DFT results

Task: estimate the DFT-PBE result for rock-salt TiC in Fm-3m.
Answer: a 4.334 Å, theoretical density 4.885 g/cc and mean NN distance 2.167 Å
In experiments on it, a = 4.328 Å (B1 (NaCl), MC_x) and the density is 4.92 g/cm³ (cubic, theoretical).